Computed values

AMSET (on r2SCAN's bands) predicts that LiBa₃Sc₂InAs₂O₅ [I4̄m2] (light: sun, lifetime: 1, gap: HSE06, bands: semilocal) has a μ_e in the photovoltaic cell of 44.9 cm² V⁻¹ s⁻¹ and a hole mobility in the cell of 18.0 cm² V⁻¹ s⁻¹. AMSET (on r2SCAN's bands) gives LiMg2BiTe [R3m] (light: sun, lifetime: 1, gap: HSE06, bands: semilocal) a μ_e in the photovoltaic cell of 518.9 cm² V⁻¹ s⁻¹ and a hole mobility in the cell of 199.5 cm² V⁻¹ s⁻¹. AMSET (on r2SCAN's bands) predicts that Cs₂PtI₆ [Fm3̄m] (light: sun, lifetime: 1, gap: HSE06, bands: semilocal) has a μ_e in the photovoltaic cell of 32.4 cm² V⁻¹ s⁻¹ and a hole mobility in the cell of 7.4 cm² V⁻¹ s⁻¹. AMSET (on r2SCAN's bands) predicts that Ba2OSe [Pmmn] (light: 405, lifetime: 1, gap: HSE06, bands: semilocal) has a μ_e in the photovoltaic cell of 20.1 cm² V⁻¹ s⁻¹ and a hole mobility in the cell of 5.7 cm² V⁻¹ s⁻¹. AMSET (on r2SCAN's bands) predicts that MgGa₂SiAs₄ [I4̄2m] (light: sun, lifetime: 1, gap: HSE06, bands: semilocal) has a μ_e in the photovoltaic cell of 1431.5 cm² V⁻¹ s⁻¹ and a hole mobility in the cell of 222.0 cm² V⁻¹ s⁻¹. AMSET (on r2SCAN's bands) predicts that CdZn₂TeSe₂ [Cc] has a μ_e in the photovoltaic cell of 482.7 cm² V⁻¹ s⁻¹ and a hole mobility in the cell of 35.7 cm² V⁻¹ s⁻¹. AMSET (on r2SCAN's bands) gives ZnGaAlAs₂S [Pmn2₁] (light: 638, lifetime: 1, gap: HSE06, bands: semilocal) a μ_e in the photovoltaic cell of 1011.9 cm² V⁻¹ s⁻¹ and a hole mobility in the cell of 234.1 cm² V⁻¹ s⁻¹. AMSET (on r2SCAN's bands) gives Bi2Mg9Te6 [C2] (light: 520, lifetime: 1, gap: HSE06, bands: semilocal) a μ_e in the photovoltaic cell of 200.0 cm² V⁻¹ s⁻¹ and a hole mobility in the cell of 23.6 cm² V⁻¹ s⁻¹.